First-principles data

| Formula | Case | Theory | Remark | Result |
|---|---|---|---|---|
| polar orthorhombic (space group No. 29) HfO$_{2}$ co-substituted with Gd (12.5% of cation sites) and Ce (6.25% of cation sites) plus compensating O-site vacancies (3.12% of O sites) | zero stress, one Hf$_{26}$Gd$_{4}$Ce$_{2}$O$_{62}$ special quasirandom structure (SQS) | r²SCAN+rVV10 | the polar phase is strongly distorted | mean Born effective charge of Gd 4.00 e; mean Born effective charge of Hf 5.21 e; mean Born effective charge of Ce 5.26 e; mean Born effective charge of O -2.61 e |
| monoclinic ZrO$_{2}$, space group P21/c, doped with gadolinium (12.5% of cation sites) and containing 3.12% compensating oxygen vacancies | epitaxially strained to the (111) plane of the polar phase at +2% biaxial strain, in its own lowest-energy orientation, single Zr$_{28}$Gd$_{4}$O$_{62}$ SQS | r²SCAN+rVV10 | - | mean Born effective charge of Gd 4.03 e; mean Born effective charge of Zr 5.25 e; mean Born effective charge of O -2.63 e |
| polar orthorhombic (space group No. 29) ZrO$_{2}$ co-substituted with Gd (6.25% of cation sites) and Ce (3.12% of cation sites) plus compensating O-site vacancies (1.56% of O sites) | zero stress, one Zr$_{29}$Gd$_{2}$CeO$_{63}$ special quasirandom structure (SQS) | r²SCAN+rVV10 | - | mean Born effective charge of Gd 4.08 e; mean Born effective charge of Zr 5.36 e; mean Born effective charge of Ce 5.31 e; mean Born effective charge of O -2.68 e |
| Gd-doped tetragonal (P42/nmc) Hf$_{0.5}$Zr$_{0.5}$O$_{2}$ with Gd on 18.8% of cation sites and compensating vacancies on 4.69% of O sites | zero stress, one Hf$_{13}$Zr$_{13}$Gd$_{6}$O$_{61}$ special quasirandom structure (SQS) | r²SCAN+rVV10 | the tetragonal cell is distorted, and is tetragonal only on average; nearer to cubic than to tetragonal | mean Born effective charge of Gd 4.03 e; mean Born effective charge of Hf 5.25 e; mean Born effective charge of Zr 5.34 e; mean Born effective charge of O -2.65 e |
| polar Pca2₁ phase of HfO$_{2}$ with 6.25 cat.% Gd and compensating vacancies on 1.56% of O sites | (111) film, ε$_{xx}$ = ε$_{yy}$ = -3%, single SQS cell (Hf$_{30}$Gd$_{2}$O$_{63}$) | r²SCAN+rVV10 | - | mean Born effective charge of Gd 4.05 e; mean Born effective charge of Hf 5.18 e; mean Born effective charge of O -2.59 e |
| tetragonal (P42/nmc) HfO2 with Gd on 12.5% of the cation sites and Ta on 12.5% of the cation sites | stress-free, one quasi-random Hf24Gd4Ta4O64 cell | r²SCAN+rVV10 | the tetragonal cell is distorted, and is tetragonal only on average | mean Born effective charge of Gd 4.08 e; mean Born effective charge of Hf 5.30 e; mean Born effective charge of Ta 6.04 e; mean Born effective charge of O -2.62 e |
| ZrO$_{2}$:(Gd,Nb) in the polar Pca2₁ phase, on 12.5% and 12.5% of cation sites respectively | zero stress, one Zr$_{24}$Gd$_{4}$Nb$_{4}$O$_{64}$ special quasirandom structure (SQS) | r²SCAN+rVV10 | - | mean Born effective charge of Gd 4.08 e; mean Born effective charge of Zr 5.41 e; mean Born effective charge of Nb 6.29 e; mean Born effective charge of O -2.68 e |
| m-ZrO$_{2}$ (space group P21/c) with substitutional Gd at 3.12% and Sc at 3.12% of cation sites plus charge-compensating vacancies at 1.56% of O sites | zero stress, one Zr$_{30}$GdScO$_{63}$ special quasirandom structure (SQS) | r²SCAN+rVV10 | - | mean Born effective charge of Gd 4.01 e; mean Born effective charge of Zr 5.27 e; mean Born effective charge of Sc 3.81 e; mean Born effective charge of O -2.64 e |
| tetragonal ZrO$_{2}$:Gd,Ta (P42/nmc, 6.25% Gd and 6.25% Ta relative to all cations) | zero stress, one Zr$_{28}$Gd$_{2}$Ta$_{2}$O$_{64}$ special quasirandom structure (SQS) | r²SCAN+rVV10 | - | mean Born effective charge of Gd 4.09 e; mean Born effective charge of Zr 5.45 e; mean Born effective charge of Ta 6.16 e; mean Born effective charge of O -2.71 e |
| monoclinic HfO$_{2}$, space group P21/c, doped with gadolinium (12.5% of cation sites) and containing 3.12% compensating oxygen vacancies | epitaxially strained to the (111) plane of the polar phase at +2% biaxial strain, in its own lowest-energy orientation, single Hf$_{28}$Gd$_{4}$O$_{62}$ SQS | r²SCAN+rVV10 | - | mean Born effective charge of Gd 3.99 e; mean Born effective charge of Hf 5.10 e; mean Born effective charge of O -2.56 e |
| P42/nmc HfO$_{2}$ containing 3.12 cation% Gd, 3.12 cation% Sc and compensating vacancies on 1.56% of O sites | zero stress, one Hf$_{30}$GdScO$_{63}$ special quasirandom structure (SQS) | r²SCAN+rVV10 | the tetragonal cell is distorted, and is tetragonal only on average | mean Born effective charge of Gd 4.01 e; mean Born effective charge of Hf 5.21 e; mean Born effective charge of Sc 3.84 e; mean Born effective charge of O -2.61 e |
| P42/nmc HfO$_{2}$ containing 6.25 cation% Gd, 3.12 cation% Ce and compensating vacancies on 1.56% of O sites | zero stress, one Hf$_{29}$Gd$_{2}$CeO$_{63}$ special quasirandom structure (SQS) | r²SCAN+rVV10 | the tetragonal cell is distorted, and is tetragonal only on average; the cell is held, and may deform if free | mean Born effective charge of Gd 4.03 e; mean Born effective charge of Hf 5.24 e; mean Born effective charge of Ce 5.26 e; mean Born effective charge of O -2.62 e |
| m-ZrO$_{2}$ (space group P21/c) with substitutional Gd at 12.5% and Ge at 6.25% of cation sites plus charge-compensating vacancies at 3.12% of O sites | zero stress, one Zr$_{26}$Gd$_{4}$Ge$_{2}$O$_{62}$ special quasirandom structure (SQS) | r²SCAN+rVV10 | - | mean Born effective charge of Gd 3.98 e; mean Born effective charge of Zr 5.20 e; mean Born effective charge of Ge 4.44 e; mean Born effective charge of O -2.58 e |
| polar Pca2₁ phase of Hf$_{0.5}$Zr$_{0.5}$O$_{2}$ with 6.25 cat.% Gd and compensating vacancies on 1.56% of O sites | (001) film, ε$_{xx}$ = ε$_{yy}$ = 0%, single SQS cell (Hf$_{15}$Zr$_{15}$Gd$_{2}$O$_{63}$) | r²SCAN+rVV10 | - | mean Born effective charge of Gd 4.03 e; mean Born effective charge of Hf 5.22 e; mean Born effective charge of Zr 5.29 e; mean Born effective charge of O -2.63 e |
| monoclinic P21/c Hf$_{0.5}$Zr$_{0.5}$O$_{2}$ co-doped with Gd (6.25%) and Ta (6.25%) on the cation sublattice | zero stress, one Hf$_{14}$Zr$_{14}$Gd$_{2}$Ta$_{2}$O$_{64}$ special quasirandom structure (SQS) | r²SCAN+rVV10 | - | mean Born effective charge of Gd 4.01 e; mean Born effective charge of Hf 5.19 e; mean Born effective charge of Zr 5.28 e; mean Born effective charge of Ta 6.27 e; mean Born effective charge of O -2.61 e |
| Gd-doped tetragonal (P42/nmc) ZrO$_{2}$ with Gd on 6.25% of cation sites and compensating vacancies on 1.56% of O sites | epitaxially strained to the (001) plane of the polar phase at -1% biaxial strain, in its own lowest-energy orientation, single Zr$_{30}$Gd$_{2}$O$_{63}$ SQS | r²SCAN+rVV10 | - | mean Born effective charge of Gd 4.07 e; mean Born effective charge of Zr 5.42 e; mean Born effective charge of O -2.71 e |
| tetragonal (P42/nmc) ZrO2 with Gd on 6.25% of the cation sites, Sc on 6.25% of the cation sites and compensating vacancies on 3.12% of the O sites | stress-free, one quasi-random Zr28Gd2Sc2O62 cell | r²SCAN+rVV10 | - | mean Born effective charge of Gd 4.06 e; mean Born effective charge of Zr 5.39 e; mean Born effective charge of Sc 3.95 e; mean Born effective charge of O -2.69 e |
| tetragonal (P42/nmc) ZrO2 with Gd on 6.25% of the cation sites and compensating vacancies on 1.56% of the O sites | stress-free, one quasi-random Zr30Gd2O63 cell | r²SCAN+rVV10 | - | mean Born effective charge of Gd 4.07 e; mean Born effective charge of Zr 5.43 e; mean Born effective charge of O -2.71 e |
| m-Hf$_{0.5}$Zr$_{0.5}$O$_{2}$ (space group P21/c) with substitutional Gd at 12.5% and Ti at 6.25% of cation sites plus charge-compensating vacancies at 3.12% of O sites | zero stress, one Hf$_{13}$Zr$_{13}$Gd$_{4}$Ti$_{2}$O$_{62}$ special quasirandom structure (SQS) | r²SCAN+rVV10 | - | mean Born effective charge of Gd 4.04 e; mean Born effective charge of Hf 5.13 e; mean Born effective charge of Zr 5.21 e; mean Born effective charge of Ti 4.86 e; mean Born effective charge of O -2.59 e |
| tetragonal Hf$_{0.5}$Zr$_{0.5}$O$_{2}$:Gd,Ta (P42/nmc, 3.12% Gd and 3.12% Ta relative to all cations) | zero stress, one Hf$_{15}$Zr$_{15}$GdTaO$_{64}$ special quasirandom structure (SQS) | r²SCAN+rVV10 | the cell is held, and may deform if free | mean Born effective charge of Gd 4.04 e; mean Born effective charge of Hf 5.33 e; mean Born effective charge of Zr 5.41 e; mean Born effective charge of Ta 6.12 e; mean Born effective charge of O -2.67 e |